Calculated properties

* reaction cyclo[CH(SiI3)CHCHCHCH]* → cyclo[CH(SiI2)CHCHCHCH]* + I* on Si-terminated TiSi(210) (axes b < c < a): rev-vdW-DF2 (remark: the saddle is mainly another motion than the bond's breaking) Si-I distance in the transition state (breaking bond) 2.99 Å, magnitude of the transition state's imaginary frequency (rigid slab) 11 cm-1, net Bader charge on the adsorbate in the transition state -0.84 e, zero-point correction to the forward barrier -0.01 eV
* surface reaction cyclo[CH(SiI2)CHCHCHCH](ads) → cyclo[CH(SiI)CHCHCHCH](ads) + I(ads) on NiSi(111) with mixed Ni/Si termination: rev-vdW-DF2 Si-I distance in the transition state (breaking bond) 3.43 Å, magnitude of the transition state's imaginary frequency (rigid slab) 67 cm-1, net Bader charge on the adsorbate in the transition state -1.22 e, zero-point correction to the forward barrier -0.02 eV
* SiI2* → SiI* + I* on the Si-terminated CoSi2(111) surface: rev-vdW-DF2 Si-I distance in the transition state (breaking bond) 3.31 Å, magnitude of the transition state's imaginary frequency (rigid slab) 15 cm-1, net Bader charge on the adsorbate in the transition state -0.14 e, zero-point correction to the forward barrier -0.01 eV
* SiI3_ad → SiI2_ad + I_ad on IrSi (011) (Si-terminated, axes b < a < c): rev-vdW-DF2 (remark: the saddle has no imaginary mode on a rigid slab) Si-I distance in the transition state (breaking bond) 2.86 Å, net Bader charge on the adsorbate in the transition state 0.01 e, zero-point correction to the forward barrier 0.00 eV
* SiFI3* → SiFI2* + I* on the Si-terminated TaSi2(10-12) surface: rev-vdW-DF2 Si-I distance in the transition state (breaking bond) 2.68 Å, magnitude of the transition state's imaginary frequency (rigid slab) 24 cm-1, net Bader charge on the adsorbate in the transition state -0.21 e, zero-point correction to the forward barrier -0.02 eV
* SiHI2* → SiHI* + I* on the Si-terminated Mo3Si(110) surface: rev-vdW-DF2 Si-I distance in the transition state (breaking bond) 3.30 Å, magnitude of the transition state's imaginary frequency (rigid slab) 99 cm-1, net Bader charge on the adsorbate in the transition state -0.41 e, zero-point correction to the forward barrier -0.02 eV
* the reaction SiF2I* → SiF2* + I* on Ru/Si-terminated CsCl-type RuSi(110): rev-vdW-DF2 Si-I distance in the transition state (breaking bond) 3.17 Å, magnitude of the transition state's imaginary frequency (rigid slab) 29 cm-1, net Bader charge on the adsorbate in the transition state -0.01 e, zero-point correction to the forward barrier -0.01 eV
* dissociation of cyclo[CH(SiI2)CHCHCHCH]* into cyclo[CH(SiI)CHCHCHCH]* and I* on the Si-terminated (112) surface of tetragonal MoSi2: rev-vdW-DF2 (remark: the surface itself rearranges) Si-I distance in the transition state (breaking bond) 3.67 Å, magnitude of the transition state's imaginary frequency (rigid slab) 25 cm-1, net Bader charge on the adsorbate in the transition state -2.53 e, zero-point correction to the forward barrier -0.01 eV
* SiI2CH3(ads) → SiICH3(ads) + I(ads) on Si-terminated C54-phase TiSi2(111): rev-vdW-DF2 Si-I distance in the transition state (breaking bond) 3.30 Å, magnitude of the transition state's imaginary frequency (rigid slab) 27 cm-1, net Bader charge on the adsorbate in the transition state -0.48 e, zero-point correction to the forward barrier -0.02 eV
* surface reaction SiH3I_ads → SiH3_ads + I_ads on single-crystal Cu(111): rev-vdW-DF2 Si-I distance in the transition state (breaking bond) 2.89 Å, magnitude of the transition state's imaginary frequency (rigid slab) 137 cm-1, net Bader charge on the adsorbate in the transition state -0.18 e, zero-point correction to the forward barrier 0.00 eV
* the reaction SiI3CH2CHCH2* → SiI2CH2CHCH2* + I* on Si-terminated PtSi(011) (axes b < a < c): rev-vdW-DF2 (remark: the barrier may be too low, as DFT didn't follow the whole path) Si-I distance in the transition state (breaking bond) 3.07 Å, magnitude of the transition state's imaginary frequency (rigid slab) 15 cm-1, net Bader charge on the adsorbate in the transition state -1.42 e, zero-point correction to the forward barrier -0.02 eV